DFT results

* Li2WO4 [R-3]: vdW-DF3-opt2 length of lattice vector a 14.362 Å, c-axis length 9.587 Å; vs observed: a = 14.361, c = 9.602 Å (phenakite type, single crystal, X-ray diffraction)